Calculated properties

Calculations on Pu3GeC (space group P63/mmc) with r²SCAN yield a magnetisation of 1.76 T and a spin polarisation at Fermi level of 100 %.